According to r2SCAN+SOC, K substituting for Sr (next to 6 Ba and 8 Sr) in Ba3Sr4 (I4/mmm) (1 in 20) has a D(E) averaged from about 0.4 eV below to about 0.4 eV above E$_{F}$ of 1.411 states/eV per atom. At the HSE06+D3(BJ) level, Bi$_{4}$CuTe$_{7}$ (P$\bar{3}$m1, #164) shows a D(E) averaged from about 0.4 eV below to about 0.4 eV above E$_{F}$ of 0.359 states/eV per atom. At the v2-sregTM level, a selenium substitutional on sulfur ($\mathrm{Se_{S}}$) in NbS (P$\bar{6}$m2, #187) (12.5% Se) (remark: doubtful: the cells may differ in a second way, such as a distortion that only some of them made, so their differences needn't come from the stated change) shows a D(E) averaged from about 0.4 eV below to about 0.4 eV above E$_{F}$ of 0.606 states/eV per atom. According to v2-sregTM, a cadmium substitutional on calcium ($\mathrm{Cd_{Ca}}$) in PtCaSiGe$_{2}$ (I4mm, #107) (1 in 5) has a D(E) averaged from about 0.4 eV below to about 0.4 eV above E$_{F}$ of 0.324 states/eV per atom. At the TM level, a neutral yttrium self-interstitial ($\mathrm{Y_{i}}$) in Chevrel-phase Mo$_{6}$YSe$_{8}$ (30-atom cell) shows a D(E) averaged from about 0.4 eV below to about 0.4 eV above E$_{F}$ of 0.228 states/eV per atom. According to DFT (r2SCAN), Si substituting for Al (5-fold site) in La2AuZn4Al3 (P-4m2) (1 in 12) has a D(E) averaged from about 0.4 eV below to about 0.4 eV above E$_{F}$ of 0.424 states/eV per atom. According to DFT (r2SCAN), a neutral silicon vacancy defect ($\mathrm{v_{Si}}$) in Pt$_{2}$MgSrSi$_{2}$ (P$\bar{3}$m1, #164) (54-atom cell) has a D(E) averaged from about 0.4 eV below to about 0.4 eV above E$_{F}$ of 0.365 states/eV per atom. At the HSE12s level, a neutral Cu vacancy in TiIrCuAl (F-43m) (32-atom cell) shows a D(E) averaged from about 0.4 eV below to about 0.4 eV above E$_{F}$ of 0.580 states/eV per atom. According to DFT (r2SCAN), ordered Zr$_{0.75}$Ti$_{0.25}$Ni$_{2}$ (Immm, #71) has a D(E) averaged from about 0.4 eV below to about 0.4 eV above E$_{F}$ of 0.836 states/eV per atom. According to r2SCAN+D3(BJ)-ATM+SOC, Ga substituting for Si (3-fold site) in ZrPtSi2 (Cmcm) (1 in 36) has a D(E) averaged from about 0.4 eV below to about 0.4 eV above E$_{F}$ of 0.244 states/eV per atom. At the DFT (PBEsol) level, a manganese substitutional on magnesium ($\mathrm{Mn_{Mg}}$) in LaMg$_{4}$Sr (F$\bar{4}$3m, #216) (1 in 16) shows a D(E) averaged from about 0.4 eV below to about 0.4 eV above E$_{F}$ of 0.903 states/eV per atom, a spin polarization near the Fermi level of -8.46 %, a cell spin magnetic moment of 4.271 Bohr magnetons and a largest local magnetic moment (spin contribution) of 4.097 Bohr magnetons. According to DFT (PBEsol), a neutral scandium vacancy defect ($\mathrm{v_{Sc}}$) in AgIrSc$_{2}$ (Fm$\bar{3}$m, #225) (32-atom cell) has a D(E) averaged from about 0.4 eV below to about 0.4 eV above E$_{F}$ of 0.615 states/eV per atom. According to SG4, a V_{F}^{×} center (site 1 of 2) in francium potassium cadmium fluoride Fr2KCdF6 (I4/m, No. 87) (30 atoms per supercell) (remark: doubtful: a label or description may not fit the structure that was computed) has a D(E) averaged from about 0.4 eV below to about 0.4 eV above E$_{F}$ of 0.583 states/eV per atom. According to DFT (PBEsol), a neutral Zr-on-Ti antisite in HfZr2TiN4 (I-4m2) (32-atom cell) has a D(E) averaged from about 0.4 eV below to about 0.4 eV above E$_{F}$ of 0.362 states/eV per atom. At the DFT (r2SCAN) level, SnPdY (P$\bar{6}$2m, #189) shows a D(E) averaged from about 0.4 eV below to about 0.4 eV above E$_{F}$ of 0.370 states/eV per atom. At the PBEsol+D3(BJ) level, InGa2Sb3 (C2221) shows a D(E) averaged from about 0.4 eV below to about 0.4 eV above E$_{F}$ of 0.437 states/eV per atom. At the HISS level, a lead substitutional on cobalt ($\mathrm{Pb_{Co}}$) in Co$_{3}$Si (P6$_{3}$/mmc, #194) (1 in 18) shows a D(E) averaged from about 0.4 eV below to about 0.4 eV above E$_{F}$ of 0.332 states/eV per atom. At the DFT (r2SCAN) level, a platinum substitutional on aluminum ($\mathrm{Pt_{Al}}$) in D03 AlFe$_{3}$ (1 in 8) shows a D(E) averaged from about 0.4 eV below to about 0.4 eV above E$_{F}$ of 0.711 states/eV per atom, a spin polarization near the Fermi level of -54.73 %, a cell spin magnetic moment of 62.13 Bohr magnetons and a largest local magnetic moment (spin contribution) of 2.800 Bohr magnetons. At the BEEF-vdW level, a hafnium substitutional on yttrium ($\mathrm{Hf_{Y}}$) (next to 12 Si) in PtY$_{2}$Si$_{3}$ (P6/mmm, #191) (1 in 8) shows a D(E) averaged from about 0.4 eV below to about 0.4 eV above E$_{F}$ of 0.333 states/eV per atom. At the WC level, Al$_{2}$Ta$_{4}$CN (P$\bar{3}$m1, #164) shows a D(E) averaged from about 0.4 eV below to about 0.4 eV above E$_{F}$ of 0.305 states/eV per atom. At the DFT (PBEsol) level, a tin substitutional on aluminum ($\mathrm{Sn_{Al}}$) (10-fold site) in Al$_{3}$Zr$_{2}$ (Fdd2, #43) (1 in 18) shows a D(E) averaged from about 0.4 eV below to about 0.4 eV above E$_{F}$ of 0.537 states/eV per atom. According to MVS, IrMgSrGe$_{2}$ (I$\bar{4}$m2, #119) has a D(E) averaged from about 0.4 eV below to about 0.4 eV above E$_{F}$ of 0.499 states/eV per atom. According to DFT (r2SCAN), a boron substitutional on silicon ($\mathrm{B_{Si}}$) (next to 3 Ge and 1 Si) in Sn$_{3}$Ge$_{5}$Si$_{4}$ (Pm, #6) (6.25% B) has a D(E) averaged from about 0.4 eV below to about 0.4 eV above E$_{F}$ of 0.091 states/eV per atom. At the DFT (PBEsol) level, Sn$_{4}$Pd$_{2}$La$_{3}$ (C2/m, #12) shows a D(E) averaged from about 0.4 eV below to about 0.4 eV above E$_{F}$ of 0.603 states/eV per atom.